| Crystal | Space group | Case | Method | Remark | Result |
|---|---|---|---|---|---|
| MoSSe | No. 187 | antimony at the selenium position, +2% biaxial strain in the (0001) plane, 1/8 doping | rev-vdW-DF2 | - | lattice constant a 3.275 Å; lattice constant c 12.76 Å; mean distance from the doped site to its 3 nearest neighbours 2.781 Å; change in volume per atom 1.257 % |
| Mg₂TiGeO₆ | No. 146 | silicon at the germanium position, substituted fraction x = 1/4 | vdW-DF | doubtful: it includes the strain energy of another functional's geometry | substitution energy -3.00 eV |
| niobium monophosphide (NbP) | No. 109 | - | PBE | doubtful: it includes the strain energy of another functional's geometry | formation energy -1.03 eV/atom |
| Cd3ZnSe4 | P3m1 | (11-20) surface, 10.5 Å film | PBEsol | - | ionization potential 5.74 eV |
| Al₄P₃As | No. 6 | - | PBEsol | - | bulk modulus 83 GPa |
| SnSi3Ge4 | R3m | - | PBEsol | - | lattice constant a 4.012 Å; lattice constant c 39.52 Å |
| NiCu(11-20) | No. 187 | 6.2 Å thick film | PET-OMat-S (machine-learned potential) | - | surface energy 2.09 J/m2 |
| AgCu₂Al | No. 156 | neutral silver vacancy, 36-atom supercell | PBE | - | mean outward shift of the defect site's first shell of neighbours -0.045 Å; largest shift of a host atom 0.062 Å |